Computed values

Calculations on wurtzite-type GaN with lutetium substituted on 16.7% of the cation sites ((0001) film at +3% biaxial strain, one quasi-random Ga40Lu8N48 cell) with r2SCAN (remark: not checked against measurements) yield a static permittivity perpendicular to c (at fixed strain) of 11.11 and a static permittivity along c (at fixed strain) of 12.95.

Calculations on wz-ZnO with In and compensating vacancies on 12.5% and 6.25% of the cation lattice sites, respectively (stress-free, one quasi-random Zn39In6O48 cell) with r2SCAN (remark: not checked against measurements) yield a static permittivity perpendicular to c (at fixed strain) of 9.21 and a static permittivity along c (at fixed strain) of 11.28.

With HSE06, we obtain for wz-AlN:B,Y with 8.33% B and 8.33% Y as percentages of all cation sites (stress-free, one quasi-random Al40B4Y4N48 cell) a static permittivity perpendicular to c (at fixed strain) of 9.14 and a static permittivity along c (at fixed strain) of 10.57.

Calculations on wurtzite-type AlN with lutetium substituted on 33.3% of the cation sites ((0001) film at -2% biaxial strain, one quasi-random Al32Lu16N48 cell) with r2SCAN+rVV10 (remark: not checked against measurements) yield a static permittivity perpendicular to c (at fixed strain) of 9.13 and a static permittivity along c (at fixed strain) of 11.12.

With LDA, we obtain for wz-AlN:Ca,Hf with 16.7% Ca and 16.7% Hf as percentages of all cation sites ((0001) film at -3% biaxial strain, one quasi-random Al32Ca8Hf8N48 cell) (remark: not checked against measurements) a static permittivity perpendicular to c (at fixed strain) of 10.09 and a static permittivity along c (at fixed strain) of 11.68.

With LDA, we obtain for wurtzite Al0.67Sc0.33N with B on 8.33% of the cation sites ((0001) film at -3% biaxial strain, one quasi-random Al28Sc16B4N48 cell) (remark: not checked against measurements) a static permittivity perpendicular to c (at fixed strain) of 10.86 and a static permittivity along c (at fixed strain) of 15.04.

With PBEsol, we obtain for wurtzite Al0.75Sc0.25N with Ga on 8.33% of the cation sites ((0001) film at -2% biaxial strain, one quasi-random Al32Sc12Ga4N48 cell) (remark: not checked against measurements) a static permittivity perpendicular to c (at fixed strain) of 9.53 and a static permittivity along c (at fixed strain) of 11.68.

Calculations on wurtzite AlN with Mg on 16.7% of the cation sites and Ti on 16.7% of the cation sites ((0001) film at +2% biaxial strain, one quasi-random Al32Mg8Ti8N48 cell) with r2SCAN+rVV10 (remark: not checked against measurements) yield a static permittivity perpendicular to c (at fixed strain) of 9.67 and a static permittivity along c (at fixed strain) of 12.84.

With HSE06, we obtain for wz-GaN:Zn,Ta with 16.7% Zn and 8.33% Ta as percentages of all cation sites (stress-free, one quasi-random Ga36Zn8Ta4N48 cell) (remark: not checked against measurements) a static permittivity perpendicular to c (at fixed strain) of 10.23 and a static permittivity along c (at fixed strain) of 11.55.

With r2SCAN, we obtain for wz-AlN:Zn,Si with 25% Zn and 25% Si as percentages of all cation sites (stress-free, one quasi-random Al24Zn12Si12N48 cell) a static permittivity perpendicular to c (at fixed strain) of 8.96 and a static permittivity along c (at fixed strain) of 9.92.

With PBEsol, we obtain for wz-Zn0.67Mg0.33O with Al and compensating vacancies on 4.17% and 2.08% of the cation lattice sites, respectively (stress-free, one quasi-random Zn29Mg16Al2O48 cell) (remark: not checked against measurements) a static permittivity perpendicular to c (at fixed strain) of 7.92 and a static permittivity along c (at fixed strain) of 9.20.

Calculations on wurtzite-type AlN with scandium substituted on 50% of the cation sites ((0001) film at 0% biaxial strain, one quasi-random Al24Sc24N48 cell) with r2SCAN (remark: not checked against measurements) yield a static permittivity perpendicular to c (at fixed strain) of 10.25 and a static permittivity along c (at fixed strain) of 17.02.

Calculations on wz-GaN:Zn,Ti with 25% Zn and 25% Ti as percentages of all cation sites (stress-free, one quasi-random Ga24Zn12Ti12N48 cell) with r2SCAN (remark: not checked against measurements) yield a static permittivity perpendicular to c (at fixed strain) of 12.13 and a static permittivity along c (at fixed strain) of 13.91.

Calculations on wurtzite GaN with Ca on 8.33% of the cation sites and Hf on 8.33% of the cation sites ((0001) film at 0% biaxial strain, one quasi-random Ga40Ca4Hf4N48 cell) with LDA (remark: not checked against measurements) yield a static permittivity perpendicular to c (at fixed strain) of 10.55 and a static permittivity along c (at fixed strain) of 12.56.

Calculations on wz-GaN:Mg,Ta with 8.33% Mg and 4.17% Ta as percentages of all cation sites (stress-free, one quasi-random Ga42Mg4Ta2N48 cell) with PBEsol (remark: not checked against measurements) yield a static permittivity perpendicular to c (at fixed strain) of 10.42 and a static permittivity along c (at fixed strain) of 11.65.

Calculations on wurtzite-type Al0.75Sc0.25N with indium substituted on 4.17% of the cation sites (stress-free, one quasi-random Al34Sc12In2N48 cell) with HSE06 yield a static permittivity perpendicular to c (at fixed strain) of 9.03 and a static permittivity along c (at fixed strain) of 11.86.